Simulation summary

Q: What does SevenNet-0 (machine-learned potential) give for HfTaCr (Imma)?
A: The volume per atom is 17.4 Å³ per atom.